First-principles data

Formula	Space group	Case	Theory	Remark	Result
cubic MgTiPtPd	F-43m, cubic	-	hybrid DFT (HSE06)	-	calculated E<sub>g</sub> 0.00 eV
Zr3SeTe5	P3m1	-1.6% biaxial strain in the (0001) plane	r²SCAN+D3(BJ)	-	lattice parameter a 3.886 Å; lattice constant c 20.12 Å; ρ<sub>calc</sub> 6.249 g/cc; avg. NN distance r<sub>NN</sub> 2.843 Å; distance from zirconium to the closest atom in its first coordination shell 2.685 Å; largest Zr–ligand distance in the first coordination shell 2.909 Å
orthorhombic AgHg<sub>2</sub>GaSe<sub>2</sub>S<sub>2</sub>	Fmm2, orthorhombic	-	hybrid DFT (HSE06)	-	formation energy per atom -0.44 eV atom⁻¹
trigonal HfMoS<sub>2</sub>Te<sub>2</sub>	P-3m1, trigonal	-	r²SCAN+rVV10	doubtful: it relaxed to a cell whose proportions differ from the given one's by over 8%	formation energy per atom -0.68 eV atom⁻¹